Computed values

LiSrAl2InP4 (space group P-42m) | PET-OMat-S (machine-learned potential) | G_H: 12.64 GPa | E_Hill: 35.20 GPa | Γ-point frequency of the computational cell's topmost phonon branch: 473.4 cm^-1 | Voigt-Reuss-Hill Poisson ratio ν_VRH: 0.392 | isotropic aggregate V_P: 4.890 km/s | polycrystalline transverse sound velocity: 2.061 km/s
GaAlS3 (space group C2/m), (001) surface, 20.3 Å film | PBE+D3 | VBM depth below vacuum: 6.5 eV
Ta₂NbSi₆ (space group C222), (001) slab, d_slab = 19.7 Å | RPBE | DOS within ~0.2 eV of E_F: 0.565 states/eV per atom
TiPN₃ (space group Amm2), neutral P-site vacancy (V_P), 30 atoms/cell | DFT (LDA) | total spin moment per cell: 0.987 μB | maximum local spin moment: 0.407 μB
MnInAlO₄ (space group Imma), neutral O-site vacancy (V_O) (next to 2 Al, 1 In and 1 Mn), 28-site supercell, all Δμ = 0 relative to the elemental phases | DFT-PBE (remark: not the ground state; doubtful: it includes the strain energy of another functional's geometry) | formation enthalpy: 4.6 eV
dhcp Al, (10-11) slab, d_slab = 7.8 Å | DFT-PBE | DOS within ~0.2 eV of E_F: 0.436 states/eV per atom
GaS (space group P-6m2), sheet, 4 layers | PBE+D3(BJ) | m_e*: 0.46 m_e
AlB2-type NbB₂, (10-11) slab, d_slab = 4.2 Å | PET-OMat-S (machine-learned potential) | surface energy σ: 2.1 J/m²